{"compound": "KNpTe2", "space_group": "R-3m", "method": "r2SCAN+rVV10 shifted to the HSE06 gap", "refractive index perpendicular to the c axis at 589 nm": 3.40, "refractive index n in the crystallographic c direction at λ = 589 nm": 2.52}
{"compound": "C12H14Br2SiZr", "space_group": "C2/c", "method": "r2SCAN+rVV10 shifted to the HSE06 gap", "refractive index (589 nm, 8° from c)": 1.87, "refractive index for 589 nm light polarised parallel to the b-axis": 1.89, "refractive index (589 nm, nearly ⊥ bc plane)": 1.91}
{"compound": "Ag2PuBr8", "space_group": "C2/m", "method": "r2SCAN+rVV10 shifted to the HSE06 gap", "refractive index (589 nm, 33° from c)": 1.63, "refractive index for 589 nm light polarised parallel to the b-axis": 2.06, "index of refraction at 55° to the a-axis for a wavelength of 589 nm": 2.66}
{"compound": "Rb5CuP2", "space_group": "R-3m", "method": "r2SCAN+rVV10 shifted to the HSE06 gap", "refractive index perpendicular to the c axis at 589 nm": 2.64, "refractive index n in the crystallographic c direction at λ = 589 nm": 3.19}
{"compound": "Sr2SnTe3", "space_group": "Immm", "method": "r2SCAN+rVV10 shifted to the HSE06 gap", "a-axis refractive index at 589 nm": 3.34, "refractive index for 589 nm light polarised parallel to the b-axis": 2.23, "refractive index n in the crystallographic c direction at λ = 589 nm": 3.23}
{"compound": "BiCuPdTe3", "space_group": "P212121", "method": "r2SCAN shifted to the HSE06 gap+SOC", "a-axis refractive index at 589 nm": 3.91, "refractive index for 589 nm light polarised parallel to the b-axis": 3.77, "refractive index n in the crystallographic c direction at λ = 589 nm": 3.78}
{"compound": "C14H9Cl2NO", "space_group": "P21", "method": "r2SCAN+rVV10 shifted to the HSE06 gap", "index of refraction at 30° to the a-axis for a wavelength of 589 nm": 1.78, "refractive index for 589 nm light polarised parallel to the b-axis": 1.85, "refractive index (589 nm, 45° from c)": 1.96}
{"compound": "K2LiVBr6", "space_group": "C2/m", "method": "r2SCAN+U+rVV10 shifted to the HSE06 gap", "index of refraction at 46° to the a-axis for a wavelength of 589 nm": 1.87, "refractive index for 589 nm light polarised parallel to the b-axis": 1.93, "refractive index (589 nm, 35° from c)": 1.93}
{"compound": "Na6Cu9(PO4)8", "space_group": "P-1", "method": "r2SCAN shifted to the HSE06 gap", "refractive index for 589 nm light polarised at an angle of 27° to the b-axis": 1.72, "refractive index (589 nm, 48° from c)": 1.78, "refractive index (589 nm, 42° from c)": 1.79}
{"compound": "CuTi2O2(PO4)2", "space_group": "P21/c", "method": "r2SCAN shifted to the HSE06 gap", "refractive index for 589 nm light polarised parallel to the b-axis": 1.82, "index of refraction at 12° to the a-axis for a wavelength of 589 nm": 1.82, "refractive index (589 nm, 17° from c)": 1.98}
{"compound": "Ba2MgSnSe5", "space_group": "Cmc21", "method": "r2SCAN+rVV10 shifted to the HSE06 gap", "a-axis refractive index at 589 nm": 2.66, "refractive index for 589 nm light polarised parallel to the b-axis": 2.61, "refractive index n in the crystallographic c direction at λ = 589 nm": 2.84}
{"compound": "C13H14Cl2SiZr", "space_group": "P-1", "method": "r2SCAN+rVV10 shifted to the HSE06 gap", "refractive index for 589 nm light polarised at an angle of 15° to the b-axis": 1.87, "index of refraction at 33° to the a-axis for a wavelength of 589 nm": 1.88, "refractive index (589 nm, 26° from c)": 1.89}